Computed values

Na6TeO6 [R-3] by DFT-r2SCAN => field gradient Vzz (Na) -2.10 ×10²¹ V/m², field gradient's asymmetry (Na) 0.65, quadrupole coupling size (Na) 5.28 MHz, highest NQR line (Na) 2.82 MHz, field gradient Vzz (Te) 0.31 ×10²¹ V/m², field gradient's asymmetry (Te) 0.00
tetragonal CsSrCl3 by r2SCAN+rVV10 => field gradient Vzz (Cs) 6.87 ×10²¹ V/m², field gradient's asymmetry (Cs) 0.60, quadrupole coupling size (Cs) 0.570 MHz, highest NQR line (Cs) 0.118 MHz, field gradient Vzz (Sr) 1.02 ×10²¹ V/m², field gradient's asymmetry (Sr) 0.00
KAcSn2Cl8 [P-1] by r2SCAN+rVV10 => field gradient Vzz (K) -1.42 ×10²¹ V/m², field gradient's asymmetry (K) 0.04, quadrupole coupling size (K) 2.07 MHz, highest NQR line (K) 1.03 MHz, field gradient Vzz (Ac) -16.9 ×10²¹ V/m², field gradient's asymmetry (Ac) 0.49
Ba3Cu2 [P4/mbm] by DFT-r2SCAN => field gradient Vzz (Cu) -2.33 ×10²¹ V/m², field gradient's asymmetry (Cu) 0.65, quadrupole coupling size (Cu) 12.4 MHz, highest NQR line (Cu) 6.62 MHz
CsCaBiCl6 [P312] by r2SCAN+rVV10 => field gradient Vzz (Cl) 8.12 ×10²¹ V/m², field gradient's asymmetry (Cl) 0.38, quadrupole coupling size (Cl) 16.1 MHz, highest NQR line (Cl) 8.22 MHz
BaLa2RuO7 [P21/c] by DFT-r2SCAN => field gradient Vzz (Ba) 7.90 ×10²¹ V/m², field gradient's asymmetry (Ba) 0.81, quadrupole coupling size (Ba) 45.1 MHz, highest NQR line (Ba) 24.8 MHz, field gradient Vzz (Ru) -8.34 ×10²¹ V/m², field gradient's asymmetry (Ru) 0.32
FeRhSi [P4/nmm] by DFT-r2SCAN => field gradient Vzz (Fe) 4.62 ×10²¹ V/m², field gradient's asymmetry (Fe) 0.00, field gradient Vzz (Rh) -2.54 ×10²¹ V/m², field gradient's asymmetry (Rh) 0.00, field gradient Vzz (Si) -1.58 ×10²¹ V/m², field gradient's asymmetry (Si) 0.00
Ca2VO4 [Pbam] by r2SCAN+U => field gradient Vzz (Ca) -3.17 ×10²¹ V/m², field gradient's asymmetry (Ca) 0.14, quadrupole coupling size (Ca) 3.13 MHz, highest NQR line (Ca) 0.669 MHz, field gradient Vzz (V) 1.99 ×10²¹ V/m², field gradient's asymmetry (V) 0.52
Y6Cu2S [P21/c] by DFT-r2SCAN => field gradient Vzz (Cu) 4.38 ×10²¹ V/m², field gradient's asymmetry (Cu) 0.61, quadrupole coupling size (Cu) 23.3 MHz, highest NQR line (Cu) 12.4 MHz, field gradient Vzz (S) -0.67 ×10²¹ V/m², field gradient's asymmetry (S) 0.88
RbMgInBr6 [P-31c] by r2SCAN+rVV10 => field gradient Vzz (Rb) -2.57 ×10²¹ V/m², field gradient's asymmetry (Rb) 0.00, quadrupole coupling size (Rb) 8.30 MHz, highest NQR line (Rb) 4.15 MHz, field gradient Vzz (Mg) -0.008 ×10²¹ V/m², field gradient's asymmetry (Mg) 0.00
Tl3Mn2PdCl9 [P-3m1] by r2SCAN+U+rVV10 => field gradient Vzz (Mn) 0.009 ×10²¹ V/m², field gradient's asymmetry (Mn) 0.00, quadrupole coupling size (Mn) 0.073 MHz, highest NQR line (Mn) 0.022 MHz
KAgYCl5 [C2/c] by r2SCAN+rVV10 => field gradient Vzz (Y) -4.03 ×10²¹ V/m², field gradient's asymmetry (Y) 0.96
TlIn3Br8 [C2/m] by r2SCAN+rVV10 => field gradient Vzz (Tl) -10.2 ×10²¹ V/m², field gradient's asymmetry (Tl) 0.19
Cs4Ag2SbP [Amm2] by r2SCAN+rVV10 => field gradient Vzz (Ag) -21.6 ×10²¹ V/m², field gradient's asymmetry (Ag) 0.00, field gradient Vzz (Sb) -10.9 ×10²¹ V/m², field gradient's asymmetry (Sb) 0.12, quadrupole coupling size (Sb) 142 MHz, highest NQR line (Sb) 42.6 MHz
Ag2ZnP2S6 [C2/c] by r2SCAN+rVV10 => field gradient Vzz (Zn) -3.76 ×10²¹ V/m², field gradient's asymmetry (Zn) 0.46, quadrupole coupling size (Zn) 11.1 MHz, highest NQR line (Zn) 3.20 MHz
Co3Ni4Rh [C2/m] by DFT-r2SCAN => field gradient Vzz (Rh) 2.74 ×10²¹ V/m², field gradient's asymmetry (Rh) 0.05
NbVRu [P4/nmm] by DFT-r2SCAN => field gradient Vzz (Nb) -2.94 ×10²¹ V/m², field gradient's asymmetry (Nb) 0.00, quadrupole coupling size (Nb) 22.7 MHz, highest NQR line (Nb) 3.79 MHz, field gradient Vzz (V) 0.89 ×10²¹ V/m², field gradient's asymmetry (V) 0.00
trirutile-type LiV2F6 by r2SCAN+U => field gradient Vzz (Li) -0.05 ×10²¹ V/m², field gradient's asymmetry (Li) 0.31, quadrupole coupling size (Li) 0.051 MHz, highest NQR line (Li) 0.026 MHz, field gradient Vzz (V) -4.65 ×10²¹ V/m², field gradient's asymmetry (V) 0.39
TaV4Fe5 [P4/mmm] by DFT-r2SCAN => field gradient Vzz (Ta) 2.24 ×10²¹ V/m², field gradient's asymmetry (Ta) 0.00, quadrupole coupling size (Ta) 172 MHz, highest NQR line (Ta) 36.8 MHz
Cs3Ag2HgCl9 [P-3m1] by r2SCAN+rVV10 => field gradient Vzz (Ag) -0.03 ×10²¹ V/m²
Ca2Pd9Bi [P4/mmm] by DFT-r2SCAN => field gradient Vzz (Ca) 0.22 ×10²¹ V/m², field gradient's asymmetry (Ca) 0.00, quadrupole coupling size (Ca) 0.219 MHz, highest NQR line (Ca) 0.047 MHz, field gradient Vzz (Bi) -6.33 ×10²¹ V/m², field gradient's asymmetry (Bi) 0.00
TlBBr3 [P21/c] by r2SCAN+rVV10 => field gradient Vzz (Tl) 4.48 ×10²¹ V/m², field gradient's asymmetry (Tl) 0.57, field gradient Vzz (B) -2.34 ×10²¹ V/m², field gradient's asymmetry (B) 0.02, quadrupole coupling size (B) 2.30 MHz, highest NQR line (B) 1.15 MHz
C24H28LiN8PrS4 [I-4] by r2SCAN+rVV10 => field gradient Vzz (Li) -0.054 ×10²¹ V/m², field gradient's asymmetry (Li) 0.00, quadrupole coupling size (Li) 0.052 MHz, highest NQR line (Li) 0.026 MHz, field gradient Vzz (S) 19.1 ×10²¹ V/m², field gradient's asymmetry (S) 0.42
Rb3Ce(PO4)2 [P-3m1] by r2SCAN+U => field gradient Vzz (P) -2.74 ×10²¹ V/m², field gradient's asymmetry (P) 0.00